First-principles data

Within r2SCAN, V_O near the a-Al2O3/bixbyite-In2O3(001) interface (0.0 Å into the bixbyite In2O3 from interface 1, at a site bonded to 1 Al + 2 In) (remark: one site in one model; one charge is only metastable; not converged with the cell's size; the same calculation in HSE06 missed its lab check) is found to have a +2/+1 transition level above the VBM of bixbyite In2O3 of 1.76 eV.